According to harmonic transition-state theory on r2SCAN+rVV10//rev-vdW-DF2, the reaction MoCpN* → Mo(Cp)* + N* on Mo(110) (remark: the same calculation in rev-vdW-DF2 missed its lab check on barriers) has a log10 of the forward rate constant in s⁻¹ (200 °C) of 2.4, a log10 of the forward rate constant in s⁻¹ (300 °C) of 4.3, a log10 of the forward rate constant in s⁻¹ (400 °C) of 5.6 and a log10 of the backward rate constant in s⁻¹ (300 °C, per site at unit coverages) of 7.2.
According to harmonic transition-state theory on r2SCAN+rVV10//rev-vdW-DF2, the surface reaction CH₃CH₂CH_ads → CH₃CH₂C_ads + H_ads on single-crystal Ru(0001) (remark: the same calculation in rev-vdW-DF2 missed its lab check on barriers) has a log10 of the forward rate constant in s⁻¹ (200 °C) of 13.0, a log10 of the forward rate constant in s⁻¹ (300 °C) of 13.1, a log10 of the forward rate constant in s⁻¹ (400 °C) of 13.1 and a log10 of the backward rate constant in s⁻¹ (300 °C, per site at unit coverages) of 5.8.
At the harmonic transition-state theory on optB88-vdW//rev-vdW-DF2 level, acac ligand detachment from Rh(acac)3* to give Rh(acac)2* + acac* on Rh(111) with Si preadsorbed at 10.2 × 10¹⁴ atoms/cm² (1.57 nm² cell, acac: acetylacetonate) (remark: the same calculation in rev-vdW-DF2 missed its lab check on clean surfaces' barriers; the saddle is mainly another motion than the bond's breaking; may be too fast, as any rise to the separated fragments isn't counted) shows a log10 of the forward rate constant in s⁻¹ (200 °C) of 9.2, a log10 of the forward rate constant in s⁻¹ (300 °C) of 9.9, a log10 of the forward rate constant in s⁻¹ (400 °C) of 10.4 and a log10 of the reaction probability per collision from the gas (300 °C) of 0.0.
According to harmonic transition-state theory on rev-vdW-DF2, the reaction Ti(N(CH3)2)2* → Ti(CH3NCH2)(N(CH3)2)* + H* on Si-terminated C49-TiSi2(021) (axes a < c < b) (remark: this method missed its lab check on barriers; the barrier may be too low, as DFT didn't follow the whole path) has a log10 of the forward rate constant in s⁻¹ (200 °C) of 4.2, a log10 of the forward rate constant in s⁻¹ (300 °C) of 5.5, a log10 of the forward rate constant in s⁻¹ (400 °C) of 6.4 and a log10 of the backward rate constant in s⁻¹ (300 °C, per site at unit coverages) of 4.8.
According to harmonic transition-state theory on RPBE//rev-vdW-DF2, Ir(cyclo-C(CHCH₃)CHCHCHCH)(CO)₂* → Ir(CO)₂* + cyclo-C(CHCH₃)CHCHCHCH* on Ir(111) has a log10 of the forward rate constant in s⁻¹ (200 °C) of 6.1, a log10 of the forward rate constant in s⁻¹ (300 °C) of 7.3, a log10 of the forward rate constant in s⁻¹ (400 °C) of 8.2 and a log10 of the backward rate constant in s⁻¹ (300 °C, per site at unit coverages) of 2.8.